First-principles data

orthorhombic TbMoSi (terbium molybdenum silicide) (space group Pmmn) | r2SCAN | bulk modulus B 115 GPa
(10-14) trigonal Zr9C4O2 surface (space group P-3c1) | RPBE | RPBE adsorption energy of H -1.11 eV
AgAlS2 (space group Pna21) | r2SCAN+rVV10 | bulk modulus B 72 GPa
trigonal ZnTaAsO6 (space group P312) | r2SCAN | bulk modulus B 153 GPa
rhombohedral Zr7Sn2N6 (zirconium tin nitride) (space group R-3m) | r2SCAN | density ρ 7.46 g cm⁻³ | cohesive energy of the solid 6.60 eV atom⁻¹ | density of states at the Fermi energy 0.158 per eV per atom
hexagonal intermetallic Th2CuAu3 (space group P6/mmm) | PBEsol | density ρ 14.58 g cm⁻³ | energy relative to competing phases 5 meV atom⁻¹ | density of states at the Fermi energy 0.60 per eV per atom
tetragonal SmNi4Sb2 (samarium nickel antimonide) (space group I4/mcm) | r2SCAN | enthalpy of formation -0.45 eV atom⁻¹
(110) cubic intermetallic Ti6Fe7Al16 surface (space group Fm-3m) | r2SCAN | specific surface energy 1.85 J/m^2
trigonal dicalcium ferrite (space group P-3m1) | HSE06 | enthalpy of formation -2.30 eV atom⁻¹ [measured: Ca2Fe2O5 (Pnma): formation enthalpy = -2124.2 kJ/mol, or -2.4462 eV/atom (298 K)]
Li2BaSnTe4 (space group I-42m) | r2SCAN+rVV10 | atomic volume 33.2 A^3/atom
orthorhombic Sn12Ge2IrTaO32 (space group Fmmm) | HSE06 | calculated band-gap energy 1.12 eV
monoclinic arsenic tritelluride (space group P21/c) | r2SCAN | optical dielectric constant calculated with r2SCAN 14.93
LiMgCuAl (space group Cm), (001) surface | r2SCAN | specific surface energy 0.75 J/m^2
(112) tetragonal intermetallic LaIr surface (space group I41md) | r2SCAN (remark: perhaps lowered by a distortion) | specific surface energy 0.34 J/m^2
tetragonal CeTh3Fe4Si4 (cerium thorium iron silicide) (space group P4mm) | r2SCAN | shear modulus 45 GPa | Young's modulus E 112 GPa
cubic KBaHfNbO6 (space group F-43m) | r2SCAN | density ρ 6.59 g cm⁻³ | energy relative to competing phases -7 meV atom⁻¹ | cohesive energy of the solid 6.50 eV atom⁻¹
Ni3SbAs (space group Pnma) | r2SCAN | bulk modulus B 135 GPa
hexagonal Ca2PdC6 (calcium palladium carbide) (space group P-6m2) | r2SCAN | bulk modulus B 107 GPa
Cr5Si3 (space group I4/mcm) | r2SCAN | enthalpy of formation -0.19 eV atom⁻¹ [measured: formation enthalpy = -279.6 kJ/mol (298.15 K)]
orthorhombic perovskite cadmium hafnate | HSE06 | calculated band-gap energy 4.06 eV
monoclinic VW8O25 (vanadium tungsten oxide) (space group P21/m) | r2SCAN | magnetic moment per atom 0.04 Bohr magnetons per atom
monoclinic Cu12Zn6GeSi5Te12S12 (space group C2) | r2SCANh | enthalpy of formation -0.45 eV atom⁻¹
(10-14) rhombohedral intermetallic Zr2Cu2Zn15 surface (space group R-3m) | r2SCAN | specific surface energy 1.36 J/m^2
NaLi5Ga7AlSb2Te12 (space group P1) | r2SCAN | optical dielectric constant calculated with r2SCAN 7.44